Simulation summary

a-SiO₂ (4.1 OH/nm²), methoxo(methyl)bis(methylcyclopentadienyl)hafnium adsorbed on a full inhibitor layer of trimethoxy(propyl)silane (bound by Si(nPr)(OMe)3 + H* → SiC5H13O2* + CH4O; 2.8 per nm²), surface cell area 1.45 nm² / r²SCAN+rVV10 (remark: one patch of a glass that a learned potential made; the slab has a lower form) / nearest-neighbor distance from the molecule's H to inhibitor C: 2.66 angstrom / height of the precursor Hf atom above the topmost heavy atom of the undisturbed layer: 2.5 angstrom / net charge of the adsorbed molecule by Bader charge analysis: 0.01 e
a-HfO₂ (6.7 OH/nm²), tetrakis(tert-butoxo)hafnium adsorbed on a full inhibitor layer of aniline (bound by aniline + OH* → C6H6N* + H2O; 4.2 per nm²), less one molecule per cell,, surface cell area 1.19 nm² / r²SCAN+rVV10 (remark: crowded by its periodic images; one patch of a glass that a learned potential made) / nearest-neighbor distance from the molecule's H to inhibitor C: 2.44 angstrom / height of the precursor Hf atom above the topmost heavy atom of the undisturbed layer: 1.2 angstrom / net charge of the adsorbed molecule by Bader charge analysis: -0.01 e